Simulation summary

Task: estimate the r2SCAN meta-GGA result for CdAg2SiS4 in #121.
Answer: softest optical mode frequency at q = 0 (negative if unstable) 35.90 1/cm, average lattice thermal conductivity at room temperature 0.650 W/m·K and average lattice thermal conductivity of the isotopically pure crystal at room temperature 0.651 W/m·K

Task: estimate the DFT (PBEsol) result for ZnPt2Cu in #119 (remark: without LO-TO splitting).
Answer: highest phonon wavenumber at q = 0 (without LO–TO splitting) 200 1/cm